Computed values

## Sc4BSb2 (#139), under biaxial strain of -2% in the (100) plane
r²SCAN results
V/N: 21.3 Å^3/atom